We ran PBEsol on CaZrPd2 (space group P4/mmm) (remark: doubtful) and found that its density of states N(E) averaged over approximately EF ± 0.2 eV is 0.639 states/eV per atom and its mean magnitude of the group velocity on the Fermi surface is 4.371 10⁵ m/s.

We ran r2SCAN on Mg4RhPd2Au (space group R-3m) (-2% uniaxial strain along [0001]) and found that its density of states N(E) averaged over approximately EF ± 0.2 eV is 0.400 states/eV per atom, its total energy per atom referenced to zero strain is 3.448 meV per atom and its axial stress under uniaxial loading (tensile positive) is -3.609 GPa.

When Sc3TiCu4 (space group P4/mmm) is calculated with AM05, the density of states N(E) averaged over approximately EF ± 0.2 eV is 0.886 states/eV per atom, the spin polarization near EF is 14.49 % and the maximum site-projected spin moment is 0.524 Bohr magnetons.

When ThSi2-type YSi2 (space group I41/amd) (-3% uniaxial strain along [100]) is calculated with HSE06, the density of states N(E) averaged over approximately EF ± 0.2 eV is 0.288 states/eV per atom and the axial stress under uniaxial loading (tensile positive) is -4.072 GPa.

We ran r2SCAN on WSi3C4 (space group Amm2) and found that its density of states N(E) averaged over approximately EF ± 0.2 eV is 0.271 states/eV per atom.

We ran MS-PBEl on MnNi3Ga2 (space group P-3m1) (-0.75% biaxial strain in the (0001) plane) and found that its density of states N(E) averaged over approximately EF ± 0.2 eV is 0.588 states/eV per atom, its spin polarization near EF is -24.70 % and its maximum site-projected spin moment is 3.677 Bohr magnetons.

We ran r2SCAN on NbTa2Mo3 (space group Amm2) and found that its density of states N(E) averaged over approximately EF ± 0.2 eV is 0.648 states/eV per atom, its ħω_p (directional average) is 7.234 eV and its product of resistivity and electron mean free path, averaged over directions is 7.482 10⁻¹⁶ Ω m².

We ran HSE06 on AgAlTe2 (space group R-3m) and found that its density of states N(E) averaged over approximately EF ± 0.2 eV is 0.224 states/eV per atom and its mean magnitude of the group velocity on the Fermi surface is 5.240 10⁵ m/s.

We ran PBEsol+SOC on TaMo2CrO6 (space group R3) (remark: doubtful) and found that its density of states N(E) averaged over approximately EF ± 0.2 eV is 0.352 states/eV per atom, its maximum site-projected spin moment is 2.146 Bohr magnetons and its max. abs. orbital moment on a single atom is 0.041 Bohr magnetons.

When TiNiSi4 (space group R-3m) is calculated with r2SCAN, the density of states N(E) averaged over approximately EF ± 0.2 eV is 0.324 states/eV per atom.

We ran r2SCAN on Rh5Ag (space group P4/mmm) (at 4 GPa) and found that its density of states N(E) averaged over approximately EF ± 0.2 eV is 1.253 states/eV per atom.

When GeSb2Se2Te2 (space group R-3m) (+1% biaxial strain in the (10-10) plane) is calculated with LDA, the density of states N(E) averaged over approximately EF ± 0.2 eV is 0.128 states/eV per atom, the total energy per atom referenced to zero strain is 1.629 meV per atom and the avg. in-plane stress (+ = tension) is 0.955 GPa.